Computed values

DFT-PBEsol gives a free-standing wire, 0.64 nm across and running along [110], of cubic Pt [Fm$\bar{3}$m] (6 atoms per unit cell) a DOS at E$_F$ of 1.97 states/(eV atom). r²SCAN on PBEsol geometries gives a random distribution of Si on the Ir sublattice of orthorhombic IrSi [Pnma] (concentration 24% on the iridium sublattice, 12.0 per 100 sites overall) (remark: a cell changed shape, which a film might not allow) a DOS at E$_F$ of 0.20 states/(eV atom). DFT-r2SCAN gives a free-standing wire, 0.58 nm across and running along [2$\bar{1}$$\bar{1}$0], of hexagonal Pd$_2$Si [P$\bar{6}$2m] (12 atoms per unit cell, composition Pd$_8$Si$_4$) (remark: partly reconstructed from the ideal cut) a smeared DOS at E$_F$ (Fermi level inside the gap) of 0.606 states/(eV atom). RPBE on rescaled r²SCAN geometries gives a free-standing wire, 1.25 nm across and running along [110], of tetragonal NbP [I4$_1$md] (36 atoms per unit cell, composition Nb$_{18}$P$_{18}$) (remark: partly reconstructed from the ideal cut; functionals differ widely on its moments; its moments gain little, and may vanish with more k-points) a DOS at E$_F$ of 0.392 states/(eV atom). RPBE on rescaled r²SCAN geometries gives an isolated 0.43 nm thick (110) slab of cubic ScAl$_3$ [Pm$\bar{3}$m] (atomic layers: 3, termination: Al on both faces) (remark: functionals differ widely on its moments) a DOS at E$_F$ of 0.795 states/(eV atom). RPBE on rescaled r²SCAN geometries predicts that a free-standing wire, 0.85 nm across and running along [111], of cubic Cu [Fm$\bar{3}$m] (31 atoms per unit cell) has a DOS at E$_F$ of 0.466 states/(eV atom). DFT-PBEsol gives a random distribution of Ge on the Si sublattice of cubic CoSi [P2$_1$3] (concentration 24% on the silicon sublattice, 12.0 per 100 sites overall) a DOS at E$_F$ of 0.19 states/(eV atom). r²SCAN on PBEsol geometries gives random vacancies on the Ni sublattice of trigonal Al$_3$Ni$_2$ [P$\bar{3}$m1] (concentration 30% on the nickel sublattice, 12.0 per 100 sites overall) a DOS at E$_F$ of 0.31 states/(eV atom). PBEsol on rescaled r²SCAN geometries gives an isolated 2.27 nm thick (110) slab of tetragonal WSi$_2$ [I4/mmm] (10 ML thick) a DOS at E$_F$ of 0.315 states/(eV atom). LDA on PBEsol geometries predicts that a random distribution of S on the Al sublattice of cubic AlRu [Pm$\bar{3}$m] (concentration 24% on the aluminum sublattice, 11.8 per 100 sites overall) has a DOS at E$_F$ of 0.35 states/(eV atom). PBEsol on rescaled r²SCAN geometries gives an isolated 1.13 nm thick (110) slab of cubic CoSi$_2$ [Fm$\bar{3}$m] (6 ML thick) a DOS at E$_F$ of 0.390 states/(eV atom). PBEsol on rescaled r²SCAN geometries gives a free-standing 0.61 nm diameter [110] nanowire of PtAl [P213] (14 atoms per repeat, as Al7Pt7) (remark: partly reconstructed from the ideal cut) a DOS at E$_F$ of 0.512 states/(eV atom).